At the r2SCAN+U+rVV10 shifted to the HSE06 gap level, Cs2MnI2Br4 (space group I4/mmm, No. 139) shows a calculated offset of the absorption onset above the band gap of 0.44 eV, a threshold energy for direct absorption of 10 per micrometer of 1.47 eV, a direct absorption coefficient at 589 nm of 37 per μm and a limiting efficiency of a 0.5-micrometre-thick solar cell based on the direct absorption spectrum of 13.9 %.

According to r2SCAN+rVV10 shifted to the HSE06 gap, BaAgScTe3 (space group P21/m) has a calculated offset of the absorption onset above the band gap of 0.42 eV, a threshold energy for direct absorption of 10 per micrometer of 2.26 eV, a direct absorption coefficient at 589 nm of 4.2 per μm and a limiting efficiency of a 0.5-micrometre-thick solar cell based on the direct absorption spectrum of 19.7 %.